[MGGAC] ordered Zn0.5Hg0.5InF5 (P-1): effective mass of electrons = 0.49 mₑ
[DFT-LDA] LaZrTaO6 (P-31c): effective mass of electrons = 1.81 mₑ
[r2SCAN meta-GGA] ordered Ga2Se1.5S0.5Te (Cm): effective mass of electrons = 0.39 mₑ
[GGA-PBEsol] ordered Mg0.8Zn0.2Se (I-4m2): effective mass of electrons = 0.17 mₑ
[GGA-PBEsol] K4OBrI (I4mm): effective mass of electrons = 0.36 mₑ
[N12] CsRb2Cl3 (P-3m1): effective mass of electrons = 0.44 mₑ
[vdW-DF3-opt1] Sr2WCO6 (P-1) (remark: doubtful): effective mass of electrons = 0.37 mₑ
[GGA-PBEsol] CdHgZn4Te6 (P3m1): effective mass of electrons = 0.05 mₑ
[TASK] FrKBr2 (R-3m): effective mass of electrons = 0.43 mₑ
[r²SCAN+D4] ordered Cs0.5Rb0.5In0.5Ga0.5O2 (I-4): effective mass of electrons = 0.37 mₑ
[r2SCAN meta-GGA] Li2BaGeO4 (I-42m): effective mass of electrons = 0.47 mₑ
[HLE16] YSeF (P-6m2): effective mass of electrons = 0.46 mₑ
[BLYP] AlNbO4 (F-43m): effective mass of electrons = 2.53 mₑ
[HISS] Pb2CaMoO6 (C2/m): effective mass of electrons = 0.80 mₑ
[GGA-PBEsol] GeHfO3 (R3m): effective mass of electrons = 0.62 mₑ
[SG4] BeZnCd4S6 (Cm): effective mass of electrons = 0.17 mₑ
[GGA-PBEsol] CuAu-ordered CuGaS2 (P-4m2): effective mass of electrons = 0.12 mₑ [measured: CuGaS2 (I-42d): electron mass = 0.13 m_e (phase-shift-difference)]
[HISS+SOC] ordered PbZn1.5Cd0.5O3 (C2): effective mass of electrons = 0.48 mₑ
[MS-PBEl] KIn2F7 (Cmmm): effective mass of electrons = 0.49 mₑ
[GGA-PBEsol] MgSc2Se4 (I-42m): effective mass of electrons = 1.20 mₑ
[rMS-RPBEl] LaAlSe2 (P21): effective mass of electrons = 0.52 mₑ
[mBJ] LiTiPtAl (F-43m): effective mass of electrons = 0.70 mₑ
[r²SCAN+D3(BJ)] ordered Ga0.5Al0.5Se0.5S0.5 (P3m1): effective mass of electrons = 0.53 mₑ
[vdW-DF] ordered Cs1.5K0.5AgP (Pm): effective mass of electrons = 0.33 mₑ